{"formula": "SrAl₂As₂", "sg": "P6₃/mmc, #194", "xc": "B1WC", "calculated maximum gap around the Fermi energy [eV]": 0.795, "calculated highest occupied to lowest unoccupied eigenvalue gap [eV]": 0.795}
{"formula": "Cd₄Hg₂SSe₅", "sg": "R3, #146", "case": "neutral F interstitial (Fᵢ), 24-atom cell", "xc": "r²SCAN+D3(BJ)-ATM", "calculated maximum gap around the Fermi energy [eV]": 0.653, "calculated highest occupied to lowest unoccupied eigenvalue gap [eV]": 0.000}
{"formula": "sanmartinite (zinc tungsten oxide)", "case": "As at the O position (As(O)) (2-fold site), 1 in 16", "xc": "CAM-B3LYP", "remark": "doubtful: it relaxed to a cell whose proportions differ from the given one's by over 8%", "calculated maximum gap around the Fermi energy [eV]": 4.836, "calculated highest occupied to lowest unoccupied eigenvalue gap [eV]": 4.836, "net spin magnetisation per cell [μ_B]": 1, "maximum atom-resolved spin moment [μ_B]": 0.387}
{"formula": "scheelite-type yttrium vanadate", "case": "neutral O vacancy (Vac(O)), 24-atom cell", "xc": "DD-r²SCANH", "remark": "doubtful", "calculated maximum gap around the Fermi energy [eV]": 2.768, "measured": "undoped YVO4 (I41/amd): optical gap = 4.0 eV (absorption edge, approximate)"}
{"formula": "MnAt₂", "sg": "C2/m, #12", "xc": "DD-r²SCANH", "calculated maximum gap around the Fermi energy [eV]": 3.094, "calculated highest occupied to lowest unoccupied eigenvalue gap [eV]": 3.094, "maximum atom-resolved spin moment [μ_B]": 4.533}
{"formula": "wurtzite BeO", "sg": "P63mc", "case": "Si substituting for Be, 1 in 24", "xc": "evGW0@r²SCAN", "remark": "doubtful", "calculated maximum gap around the Fermi energy [eV]": 5.779, "measured": "undoped BeO (P63mc): band gap = 10.6 eV"}
{"formula": "Mg₂CuInS₄", "sg": "I-42m, #121", "case": "Cl at the S position (Cl(S)), 1 in 16", "xc": "DFT-r2SCAN", "remark": "doubtful: a missing or small moment may come from starting with too little spin, or none", "calculated maximum gap around the Fermi energy [eV]": 0.844, "calculated highest occupied to lowest unoccupied eigenvalue gap [eV]": 0.000}
{"formula": "FrPbF₃", "sg": "Pm-3m, #221", "case": "Ge at the Pb position (Ge(Pb)), 1 in 7", "xc": "DFT-HSE06", "calculated maximum gap around the Fermi energy [eV]": 3.574, "calculated highest occupied to lowest unoccupied eigenvalue gap [eV]": 3.574}
{"formula": "Cs₃H₂Br", "sg": "P-3m1, #164", "case": "Rb at the Cs position (Rb(Cs)) (next to 6 H), 1 in 12", "xc": "DFT-HSE06", "calculated maximum gap around the Fermi energy [eV]": 3.607, "calculated highest occupied to lowest unoccupied eigenvalue gap [eV]": 3.607}
{"formula": "ScSbSeTe₂", "sg": "P1, #1", "case": "neutral antisite Te on the Sb sublattice (Te(Sb)) (site 2 of 3), 30-atom cell", "xc": "r²SCAN+D3(BJ)", "calculated maximum gap around the Fermi energy [eV]": 0.540, "calculated highest occupied to lowest unoccupied eigenvalue gap [eV]": 0.000}
{"formula": "MgZn₂SSe₂", "sg": "Cm, #8", "xc": "DFT-HSE06", "calculated maximum gap around the Fermi energy [eV]": 2.918, "calculated highest occupied to lowest unoccupied eigenvalue gap [eV]": 2.918}
{"formula": "ilmenite cadmium metastannate", "sg": "R-3, #148", "case": "neutral Cd vacancy (V(Cd)), 40-atom cell", "xc": "r²SCAN+D3(BJ)", "calculated maximum gap around the Fermi energy [eV]": 1.945, "calculated highest occupied to lowest unoccupied eigenvalue gap [eV]": 0.000, "measured": "undoped CdSnO3 (ilmenite, R-3): band gap = 3.07 eV"}
{"formula": "Sc₃In₃Ga₂N₈", "sg": "Pm, #6", "case": "Al at the In position (Al(In)) (site 3 of 3), 1 in 6", "xc": "DD-r²SCANH", "calculated maximum gap around the Fermi energy [eV]": 2.918, "calculated highest occupied to lowest unoccupied eigenvalue gap [eV]": 2.918}
{"formula": "InGa₃P₂As₂", "sg": "Amm2, #38", "case": "Se at the As position (Se(As)), 1 in 8", "xc": "DFT-r2SCAN", "calculated maximum gap around the Fermi energy [eV]": 0.845, "calculated highest occupied to lowest unoccupied eigenvalue gap [eV]": 0.000}
{"formula": "In₂Ga₂SnO₈", "sg": "C2/m, #12", "xc": "SCAN0", "calculated maximum gap around the Fermi energy [eV]": 4.318, "calculated highest occupied to lowest unoccupied eigenvalue gap [eV]": 4.318}
{"formula": "Al₆As₅Sb", "sg": "P-4m2, #115", "case": "Te at the As position (Te(As)) (site 3 of 3), 1 in 20", "xc": "DFT-HSE06", "calculated maximum gap around the Fermi energy [eV]": 1.492, "calculated highest occupied to lowest unoccupied eigenvalue gap [eV]": 0.000}
{"formula": "In₂Ga₃Al₃N₈", "sg": "R3m, #160", "xc": "r²SCAN+rVV10", "calculated maximum gap around the Fermi energy [eV]": 2.064, "calculated highest occupied to lowest unoccupied eigenvalue gap [eV]": 2.064}
{"formula": "CuAlF₆", "sg": "R-3, #148", "xc": "DFT-HSE06", "calculated maximum gap around the Fermi energy [eV]": 6.332, "calculated highest occupied to lowest unoccupied eigenvalue gap [eV]": 3.649, "maximum atom-resolved spin moment [μ_B]": 1.274}
{"formula": "polonium(IV) oxide", "sg": "Fm-3m, #225", "xc": "r²SCAN0", "calculated maximum gap around the Fermi energy [eV]": 3.504, "calculated highest occupied to lowest unoccupied eigenvalue gap [eV]": 3.504}
{"formula": "MgZn₅S₅Te", "sg": "P3m1, #156", "case": "neutral antisite Zn on the Mg sublattice (Zn(Mg)), 48-atom cell", "xc": "DFT-PBEsol", "calculated maximum gap around the Fermi energy [eV]": 0.233, "calculated highest occupied to lowest unoccupied eigenvalue gap [eV]": 0.233}
{"formula": "Mg2CdZn2S5", "sg": "I-4m2", "xc": "AK13", "calculated maximum gap around the Fermi energy [eV]": 3.985, "calculated highest occupied to lowest unoccupied eigenvalue gap [eV]": 3.985}
{"formula": "Ga₃Al₄P₂As₅", "sg": "R3m, #160", "xc": "DFT-HSE06", "calculated maximum gap around the Fermi energy [eV]": 1.723, "calculated highest occupied to lowest unoccupied eigenvalue gap [eV]": 1.723}
{"formula": "Nb₂Se₉", "sg": "C2/c, #15", "xc": "HSE06+D3(BJ)", "calculated maximum gap around the Fermi energy [eV]": 1.423, "calculated highest occupied to lowest unoccupied eigenvalue gap [eV]": 1.423}
{"formula": "HfGeO4", "sg": "Cmmm", "case": "neutral Hf-on-Ge antisite, 24-atom cell", "xc": "mBJ", "calculated maximum gap around the Fermi energy [eV]": 4.145, "calculated highest occupied to lowest unoccupied eigenvalue gap [eV]": 4.145}